DFT results

Within transition-state theory on ωB97M-V//r2SCAN+rVV10, the reaction [C4H9S]* + HfCp(OMe)3 → OMe* + [C4H9S]Hf(C5H5)(OMe)2 (HfCp(OMe)3 = (cyclopentadienyl)trimethoxohafnium) at a full inhibitor layer of butanethiol (bound by BuSH + OH* → C4H9S* + H2O; 3.3 per nm²) on amorphous HfO2 with 6.7 OH per nm² (1.19 nm² cell, gas at 10 Pa) (remark: not checked against measurements; from a constrained structure, not a true saddle; in the adsorbed product the ligand only bridges to the surface; one patch of a glass that a learned potential made; with estimated vibrations) is found to have a log10 of the net rate per site in s⁻¹ at 150 °C, ignoring competing reactions of 1.7, a log10 of the net rate per site in s⁻¹ at 250 °C, ignoring competing reactions of 0.0 and a log10 of the net rate per site in s⁻¹ at 350 °C, ignoring competing reactions of -1.1.
The reaction MoCl5 → MoCl4* + Cl* at a full inhibitor layer of benzoic acid (bound by PhCOOH → C7H5O2* + ½ H2; 2.0 per nm²) on pristine W(110) (A = 1.48 nm², P = 10 Pa) was studied in transition-state theory on rev-vdW-DF2//r2SCAN+rVV10 (remark: not checked against measurements; the inhibitors move aside, over an unknown barrier; the product can fall back, so it assumes a further step that takes 1 s; with estimated vibrations), where its log10 of the net rate per site in s⁻¹ at 250 °C, ignoring competing reactions equals -2.9, its log10 of the net rate per site in s⁻¹ at 400 °C, ignoring competing reactions equals -5.3 and its log10 of the net rate per site in s⁻¹ at 550 °C, ignoring competing reactions equals -6.9.